Calculated properties

Within B3LYP-D4/C-PCM, the first transition state for hydrolysis of the Si-O bond of the SiO2 cluster model Si(OH)2F-OSiH3 in aqueous solution (6 further explicit waters, in pure water, associative path; at this point: Si-O forms) is found to have an interatomic distance r(Si-O) for the bond to the departing group of 1.629 Å, an imaginary frequency (absolute value) of 126 cm-1, a length of the forming Si–O bond of 2.220 Å and an angle θ between the incipient bond and the bond to the leaving group (LG) of 83 degrees. a complex of one nitrogen vacancy and 2 hydrogen atoms near the interface of Si3N4 on Si(001) (2.1 Å into the amorphous Si3N4 from interface 1) was studied in HSE06 (remark: one site in one model; the defect moves or rebonds away from this site; not checked against measurements), where its total energy gain from adding 2 free H atoms, charge state +1 throughout equals 4.16 eV and its energy released on binding 2 free H atoms, EF = E_VBM of Si equals 4.86 eV.